DFT results

Q: What does r2SCAN shifted to the HSE06 gap give for Li$_3$ReH$_6$ [Cmc2$_1$]?
A: The calculated offset of the absorption onset above the band gap is 0.49 eV, the E$_{onset}$ (direct absorption, α = 10/μm) is 3.16 eV, the 589 nm absorption coefficient due to k-conserving transitions is 0.00 per μm and the maximum theoretical PV efficiency for a 0.5-micrometer-thick absorber (direct absorption only) is 4.8 %.

Q: What does r2SCAN+rVV10 shifted to the HSE06 gap give for Ra$_2$H$_2$Po [I4/mmm]?
A: The calculated offset of the absorption onset above the band gap is 0.20 eV, the E$_{onset}$ (direct absorption, α = 10/μm) is 3.27 eV, the 589 nm absorption coefficient due to k-conserving transitions is 0.00 per μm and the maximum theoretical PV efficiency for a 0.5-micrometer-thick absorber (direct absorption only) is 12.8 %.

Task: estimate the r2SCAN shifted to the HSE06 gap result for La$_4$N$_2$Se$_2$S [C2/m].
Answer: calculated offset of the absorption onset above the band gap 0.57 eV, E$_{onset}$ (direct absorption, α = 10/μm) 3.50 eV, 589 nm absorption coefficient due to k-conserving transitions 0.55 per μm and maximum theoretical PV efficiency for a 0.5-micrometer-thick absorber (direct absorption only) 15.1 %

Task: estimate the r2SCAN shifted to the HSE06 gap + spin-orbit coupling result for CsICl3 [I4/mmm].
Answer: calculated offset of the absorption onset above the band gap 0.00 eV, E$_{onset}$ (direct absorption, α = 10/μm) 2.11 eV and maximum theoretical PV efficiency for a 0.5-micrometer-thick absorber (direct absorption only) 22.3 %

Q: What does r2SCAN+rVV10 shifted to the HSE06 gap give for La$_2$SbN [Pnma]?
A: The calculated offset of the absorption onset above the band gap is 0.01 eV, the E$_{onset}$ (direct absorption, α = 10/μm) is 1.85 eV, the 589 nm absorption coefficient due to k-conserving transitions is 18 per μm and the maximum theoretical PV efficiency for a 0.5-micrometer-thick absorber (direct absorption only) is 17.4 %.

Q: What does r2SCAN+U shifted to the HSE06 gap give for Ba$_2$Mo$_2$F$_{11}$ [P3$_2$]?
A: The calculated offset of the absorption onset above the band gap is 0.01 eV, the E$_{onset}$ (direct absorption, α = 10/μm) is 6.13 eV, the 589 nm absorption coefficient due to k-conserving transitions is 0.00 per μm and the maximum theoretical PV efficiency for a 0.5-micrometer-thick absorber (direct absorption only) is 6.8 %.

Task: estimate the r2SCAN+U shifted to the HSE06 gap result for La$_2$MgMoO$_6$ [P$\bar{1}$].
Answer: calculated offset of the absorption onset above the band gap 1.67 eV, E$_{onset}$ (direct absorption, α = 10/μm) 3.58 eV, 589 nm absorption coefficient due to k-conserving transitions 0.91 per μm and maximum theoretical PV efficiency for a 0.5-micrometer-thick absorber (direct absorption only) 7.8 %

Q: What does r2SCAN+rVV10 shifted to the HSE06 gap give for Pd2S3 [Cmcm]?
A: The calculated offset of the absorption onset above the band gap is 0.47 eV, the E$_{onset}$ (direct absorption, α = 10/μm) is 2.08 eV, the 589 nm absorption coefficient due to k-conserving transitions is 11 per μm and the maximum theoretical PV efficiency for a 0.5-micrometer-thick absorber (direct absorption only) is 20.7 %.

Q: What does r2SCAN shifted to the HSE06 gap give for SrMgSi [P6$_3$/mmc]?
A: The calculated offset of the absorption onset above the band gap is 0.56 eV, the E$_{onset}$ (direct absorption, α = 10/μm) is 1.44 eV, the 589 nm absorption coefficient due to k-conserving transitions is 76 per μm and the maximum theoretical PV efficiency for a 0.5-micrometer-thick absorber (direct absorption only) is 2.5 %.

Task: estimate the r2SCAN+rVV10 shifted to the HSE06 gap result for C$_{24}$H$_{26}$Co [P$\bar{1}$].
Answer: calculated offset of the absorption onset above the band gap 0.05 eV, E$_{onset}$ (direct absorption, α = 10/μm) 3.57 eV, 589 nm absorption coefficient due to k-conserving transitions 0.00 per μm and maximum theoretical PV efficiency for a 0.5-micrometer-thick absorber (direct absorption only) 3.9 %

Q: What does r2SCAN+U shifted to the HSE06 gap give for Li$_2$MnTiO$_4$ [I$\bar{4}$m2]?
A: The calculated offset of the absorption onset above the band gap is 0.95 eV, the E$_{onset}$ (direct absorption, α = 10/μm) is 2.39 eV, the 589 nm absorption coefficient due to k-conserving transitions is 0.020 per μm and the maximum theoretical PV efficiency for a 0.5-micrometer-thick absorber (direct absorption only) is 8.7 %.

Task: estimate the r2SCAN+rVV10 shifted to the HSE06 gap result for BaHgSbH [P3m1].
Answer: calculated offset of the absorption onset above the band gap 0.02 eV, E$_{onset}$ (direct absorption, α = 10/μm) 1.39 eV, 589 nm absorption coefficient due to k-conserving transitions 17 per μm and maximum theoretical PV efficiency for a 0.5-micrometer-thick absorber (direct absorption only) 16.0 %

Task: estimate the r2SCAN shifted to the HSE06 gap result for Ba$_2$PdO$_3$ [Immm].
Answer: calculated offset of the absorption onset above the band gap 1.48 eV, E$_{onset}$ (direct absorption, α = 10/μm) 3.49 eV, 589 nm absorption coefficient due to k-conserving transitions 0.00 per μm and maximum theoretical PV efficiency for a 0.5-micrometer-thick absorber (direct absorption only) 2.7 %

Q: What does r2SCAN+rVV10 shifted to the HSE06 gap give for CeLi2I6 [P-31m]?
A: The calculated offset of the absorption onset above the band gap is 0.27 eV, the E$_{onset}$ (direct absorption, α = 10/μm) is 2.19 eV, the 589 nm absorption coefficient due to k-conserving transitions is 1.7 per μm and the maximum theoretical PV efficiency for a 0.5-micrometer-thick absorber (direct absorption only) is 18.4 %.

Task: estimate the r2SCAN shifted to the HSE06 gap result for Sr8Ni3N8 [C2/m].
Answer: calculated offset of the absorption onset above the band gap 0.05 eV, E$_{onset}$ (direct absorption, α = 10/μm) 2.07 eV, 589 nm absorption coefficient due to k-conserving transitions 12 per μm and maximum theoretical PV efficiency for a 0.5-micrometer-thick absorber (direct absorption only) 31.3 %

Task: estimate the r2SCAN+U shifted to the HSE06 gap result for WMo$_2$O$_6$ [P4$_2$/mnm].
Answer: calculated offset of the absorption onset above the band gap 0.47 eV, E$_{onset}$ (direct absorption, α = 10/μm) 2.02 eV, 589 nm absorption coefficient due to k-conserving transitions 21 per μm and maximum theoretical PV efficiency for a 0.5-micrometer-thick absorber (direct absorption only) 19.5 %

Task: estimate the r2SCAN+rVV10 shifted to the HSE06 gap result for C$_{16}$H$_8$Ag$_2$F$_6$N$_2$O$_4$ [C2/c].
Answer: calculated offset of the absorption onset above the band gap 0.00 eV, E$_{onset}$ (direct absorption, α = 10/μm) 2.83 eV, 589 nm absorption coefficient due to k-conserving transitions 0.00 per μm and maximum theoretical PV efficiency for a 0.5-micrometer-thick absorber (direct absorption only) 14.1 %

Task: estimate the r2SCAN shifted to the HSE06 gap result for KEuP3O9 [P-6c2].
Answer: calculated offset of the absorption onset above the band gap 1.62 eV, E$_{onset}$ (direct absorption, α = 10/μm) 4.71 eV, 589 nm absorption coefficient due to k-conserving transitions 0.00 per μm and maximum theoretical PV efficiency for a 0.5-micrometer-thick absorber (direct absorption only) 1.4 %

Q: What does r2SCAN+U shifted to the HSE06 gap give for RaW(PO4)2 [C2/m]?
A: The calculated offset of the absorption onset above the band gap is 1.83 eV, the E$_{onset}$ (direct absorption, α = 10/μm) is 4.38 eV, the 589 nm absorption coefficient due to k-conserving transitions is 0.047 per μm and the maximum theoretical PV efficiency for a 0.5-micrometer-thick absorber (direct absorption only) is 2.1 %.

Q: What does r2SCAN shifted to the HSE06 gap give for Zr$_2$TiPd$_4$Sb$_4$ [I$\bar{4}$2m]?
A: The calculated offset of the absorption onset above the band gap is 0.65 eV, the E$_{onset}$ (direct absorption, α = 10/μm) is 1.63 eV, the 589 nm absorption coefficient due to k-conserving transitions is 59 per μm and the maximum theoretical PV efficiency for a 0.5-micrometer-thick absorber (direct absorption only) is 15.1 %.

Q: What does r2SCAN+rVV10 shifted to the HSE06 gap give for Ba2As [Cmc21]?
A: The calculated offset of the absorption onset above the band gap is 0.20 eV, the E$_{onset}$ (direct absorption, α = 10/μm) is 1.07 eV, the 589 nm absorption coefficient due to k-conserving transitions is 23 per μm and the maximum theoretical PV efficiency for a 0.5-micrometer-thick absorber (direct absorption only) is 9.5 %.

Task: estimate the r2SCAN shifted to the HSE06 gap result for AuInS$_2$ [R$\bar{3}$m].
Answer: calculated offset of the absorption onset above the band gap 0.85 eV, E$_{onset}$ (direct absorption, α = 10/μm) 3.34 eV, 589 nm absorption coefficient due to k-conserving transitions 0.042 per μm and maximum theoretical PV efficiency for a 0.5-micrometer-thick absorber (direct absorption only) 8.6 %

Q: What does r2SCAN shifted to the HSE06 gap give for CuIrS$_2$ [C2/m]?
A: The calculated offset of the absorption onset above the band gap is 0.44 eV, the E$_{onset}$ (direct absorption, α = 10/μm) is 1.78 eV, the 589 nm absorption coefficient due to k-conserving transitions is 26 per μm and the maximum theoretical PV efficiency for a 0.5-micrometer-thick absorber (direct absorption only) is 19.5 %.

Q: What does r2SCAN+rVV10 shifted to the HSE06 gap give for CaCuCrTe$_3$ [P2$_1$/m]?
A: The calculated offset of the absorption onset above the band gap is 0.43 eV, the E$_{onset}$ (direct absorption, α = 10/μm) is 1.45 eV, the 589 nm absorption coefficient due to k-conserving transitions is 30 per μm and the maximum theoretical PV efficiency for a 0.5-micrometer-thick absorber (direct absorption only) is 9.8 %.

Q: What does r2SCAN+U shifted to the HSE06 gap give for Ni2CrTi3(PO4)6 [R3]?
A: The calculated offset of the absorption onset above the band gap is 0.00 eV, the E$_{onset}$ (direct absorption, α = 10/μm) is 1.47 eV, the 589 nm absorption coefficient due to k-conserving transitions is 0.00 per μm and the maximum theoretical PV efficiency for a 0.5-micrometer-thick absorber (direct absorption only) is 11.8 %.

Q: What does r2SCAN+rVV10 shifted to the HSE06 gap give for NaAgPuCl$_6$ [P$\bar{3}$1c]?
A: The calculated offset of the absorption onset above the band gap is 0.03 eV, the E$_{onset}$ (direct absorption, α = 10/μm) is 2.45 eV, the 589 nm absorption coefficient due to k-conserving transitions is 7.7 per μm and the maximum theoretical PV efficiency for a 0.5-micrometer-thick absorber (direct absorption only) is 21.3 %.

Q: What does r2SCAN shifted to the HSE06 gap give for Y5CuW8O32 [C2]?
A: The calculated offset of the absorption onset above the band gap is 0.37 eV, the E$_{onset}$ (direct absorption, α = 10/μm) is 2.89 eV, the 589 nm absorption coefficient due to k-conserving transitions is 0.42 per μm and the maximum theoretical PV efficiency for a 0.5-micrometer-thick absorber (direct absorption only) is 15.7 %.

Q: What does r2SCAN+rVV10 shifted to the HSE06 gap give for RbAgPuBr6 [P-31c]?
A: The calculated offset of the absorption onset above the band gap is 0.05 eV, the E$_{onset}$ (direct absorption, α = 10/μm) is 1.80 eV, the 589 nm absorption coefficient due to k-conserving transitions is 0.060 per μm and the maximum theoretical PV efficiency for a 0.5-micrometer-thick absorber (direct absorption only) is 24.5 %.

Q: What does r2SCAN+rVV10 shifted to the HSE06 gap give for AgGa$_5$Se$_8$ [P$\bar{4}$2m]?
A: The calculated offset of the absorption onset above the band gap is 0.30 eV, the E$_{onset}$ (direct absorption, α = 10/μm) is 3.25 eV, the 589 nm absorption coefficient due to k-conserving transitions is 2.6 per μm and the maximum theoretical PV efficiency for a 0.5-micrometer-thick absorber (direct absorption only) is 21.3 %.

Q: What does r2SCAN+rVV10 shifted to the HSE06 gap give for BC$_9$N$_2$Br$_2$Cl$_5$F$_2$ [P$\bar{1}$]?
A: The calculated offset of the absorption onset above the band gap is 0.05 eV, the E$_{onset}$ (direct absorption, α = 10/μm) is 2.21 eV, the 589 nm absorption coefficient due to k-conserving transitions is 0.00 per μm and the maximum theoretical PV efficiency for a 0.5-micrometer-thick absorber (direct absorption only) is 18.3 %.

Task: estimate the r2SCAN shifted to the HSE06 gap result for Zn$_3$Ga$_2$Cr$_{12}$Se$_{24}$ [I$\bar{4}$m2].
Answer: calculated offset of the absorption onset above the band gap 0.64 eV, E$_{onset}$ (direct absorption, α = 10/μm) 2.01 eV, 589 nm absorption coefficient due to k-conserving transitions 13 per μm and maximum theoretical PV efficiency for a 0.5-micrometer-thick absorber (direct absorption only) 16.8 %

Q: What does r2SCAN+rVV10 shifted to the HSE06 gap give for La$_3$AlSe$_6$ [Cmc2$_1$]?
A: The calculated offset of the absorption onset above the band gap is 0.24 eV, the E$_{onset}$ (direct absorption, α = 10/μm) is 3.43 eV, the 589 nm absorption coefficient due to k-conserving transitions is 0.00 per μm and the maximum theoretical PV efficiency for a 0.5-micrometer-thick absorber (direct absorption only) is 6.5 %.